YGaSnSi (P4/mmm), +1% biaxial strain in the (110) plane / SG4 / strain-induced change in total energy 1.606 meV atom⁻¹ / mean in-plane stress (negative in compression) 1.418 GPa